HSE06 run on InGaScAsS3 (Cm) (remark: doubtful: it includes the strain energy of another functional's geometry) finished: mixing energy relative to Ga2ScAsS3 and In2ScAsS3 in the Cm structure = 16.96 meV per atom